Computed values

compound  space group  system  method  work function [eV]
Sc2CuAu  Fm-3m  (100) surface, ending in 2 Sc over CuAu  DFT-r2SCAN  3.58
Mg6Si2N  Fm-3m  (100) surface, ending in Mg2Si2 over Mg4N  DFT-r2SCAN  4.20
LaTiAsO₂  Cmcm  (001)-oriented surface, half a layer of O termination above Ti  DFT-r2SCAN  3.99
Fe3NiAl4  P4/mmm  (100) surface, ending in 4 Al over Fe3Ni  DFT-r2SCAN  3.98
Co2IrO6  P42/mnm  (001) surface, ending in CoO2 over IrO2  r2SCAN+U  5.63
Y₂Rh₃Ge₅  Ibam  (110)-oriented surface, Y termination above 2 Ge  DFT-r2SCAN  3.76
Hf₅Si₄  P4₁2₁2  (001)-oriented surface, half a layer of Hf termination above Hf and Si  DFT-r2SCAN  3.74
CuPtPSe2  Cmc21  (001) surface, ending in 2 Se over Pt  DFT-r2SCAN  5.69
ScNiGa₂  Cmcm  (010)-oriented surface, Sc termination above 2 Ga  DFT-r2SCAN  3.45
U₂N₂Se  P3̄m1  (101̄0)-oriented surface, half a layer of UN termination above half a layer of UN and Se  DFT-r2SCAN  2.47
Cu₃SnO₄  Cm  (100)-oriented surface, 3 O termination above CuO  DFT-r2SCAN  5.44
SrZn₂Sn₂  P2₁/m  (001)-oriented surface, Zn termination above 2 Sn  DFT-r2SCAN  3.57
cubic Laves phase CaNi₂  -  (100)-oriented surface, Ca termination above 2 Ni  DFT-r2SCAN  2.53
Sc2InSe  P63/mmc  (0001) surface, ending in Sc over Se  DFT-r2SCAN  3.85
Y₁₀In₃Sn₃  P6̄2m  (101̄0)-oriented surface, Y₂InSn termination above 2 Y  DFT-r2SCAN  3.35
La3NiSi3  Imm2  (101) surface, ending in La over Si and Ni  DFT-r2SCAN  2.80
CeCu2Ge2  I4/mmm  (001) surface, ending in half a plane of Ce over Ge  DFT-r2SCAN  2.57
YPt₂In  P6₃/mmc  (0001)-oriented surface, half a layer of Pt termination above In  DFT-r2SCAN  4.32
YNi4Si  Cmmm  (001) surface, ending in Ni2Si over YNi2  DFT-r2SCAN  4.98
Sc5NiCu4  P4/mmm  (100) surface, ending in NiCu4 over 5 Sc  DFT-r2SCAN  4.24
ScFe6Ga6  Immm  (011) surface, ending in Ga over Ga and Fe  DFT-r2SCAN  4.62
Dy₂Pd₂In  P4/mbm  (100)-oriented surface, In termination above Pd  DFT-r2SCAN  4.13
La₃Co₂Al₃  C2/m  (100)-oriented surface, Al termination above La  DFT-r2SCAN  3.18
Zr5Sn3Si  P63/mcm  (10-11) surface, ending in Zr2Si over Sn  DFT-r2SCAN  3.76
Ca₃Rh₄Al₁₂  P6₃/mmc  (101̄0)-oriented surface, 2 Ca termination above 4 Al  DFT-r2SCAN  2.91
Hf₄C₃N  R3̄m  (101̄1)-oriented surface, half a layer of Hf termination above N  DFT-r2SCAN  3.83
NdGeSi  Imma  (013)-oriented surface, Si termination above Ge  DFT-r2SCAN  4.19
CaCo₂GeSi  I4mm  (001)-oriented surface, half a layer of Ca termination above Si  DFT-r2SCAN  1.89
YbHgSn  P63mc  (10-10) surface, ending in HgSn over 2 Yb  DFT-r2SCAN  4.43
Ca₂Pt₂ZnAl  Ibam  (110)-oriented surface, Pt termination above Ca  DFT-r2SCAN  3.52
CaRuZn  Imma  (011) surface, ending in half a plane of Zn over Ca  DFT-r2SCAN  2.74
Fe₇Sn₈  P2/m  (001)-oriented surface, half a layer of Fe termination above Sn  DFT-r2SCAN  3.89